DFT results

1. CoCu3 (No. 129): PBEsol volume per atom 11 A^3/atom
2. LiSbF6 (lithium hexafluoroantimonate(V)) (No. 225): HSEsol calculated lowest direct band-gap energy E_dir 7.385 eV
3. Co2PtCu (No. 99), on the lattice of Co2NiCu: HISS calculated band-gap energy 0.0 eV
4. Mg2PbSe2Te (No. 36): PET-MAD-S 1.6 (machine-learned potential) (remark: doubtful: it relaxed to a cell whose proportions differ from the given one's by over 8%) Hill shear modulus 8.08 GPa, E_Hill 22.32 GPa, Hill-averaged Poisson ratio 0.381, polycrystalline P-wave velocity 2.971 km s⁻¹, polycrystalline transverse sound velocity 1.304 km s⁻¹, Debye temperature ΘD from the average sound velocity 138.8 K
5. Cd4SSe3 (No. 25): TASK hole effective mass (harmonic mean over directions) 0.358 m_e
6. SrSe4 (No. 15): PBEsol calculated lowest direct band-gap energy E_dir 0.530 eV
7. La3Ni2S6 (No. 139), +2.4% biaxial strain in the (001) plane: LDA electronic DOS in a window of about ±0.4 eV centered on the Fermi energy 0.637 states/eV per atom
8. MgHg2S2Se (No. 107): PET-OMAD-S (machine-learned potential) (remark: without LO-TO splitting) highest phonon wavenumber at q = 0 (without LO–TO splitting) 239 cm^-1
9. Ni2Co3 (I4/mmm), on the lattice of Rh2Co3: PBEsol electronic DOS in a window of about ±0.2 eV centered on the Fermi energy 1.241 states/eV per atom, spin polarisation near the Fermi level -71.98 %, maximum spin magnetic moment on a single atom 1.758 μB
10. monoclinic Ba2BiTaO6: HSE06 volume per atom 16 A^3/atom
11. Ca2VO4 (I-42d), spins ferromagnetic: PBEsol E_f -2.8 eV atom⁻¹
12. Pr2Zr2O5S2 (No. 139): PBEsol a-axis lattice constant 3.963 Å, c 23.86 Å, density ρ 5.392 g/cm3, avg. NN distance rNN 2.270 Å, shortest S–neighbor distance in the first coordination shell 2.884 Å, first-shell S bond distance (max.) 3.493 Å